We ran HSE on SnB2TiO6 (R-3) (+0.8% isotropic strain within the (11-20) plane) and found that its calculated smallest direct gap is 3.306 eV.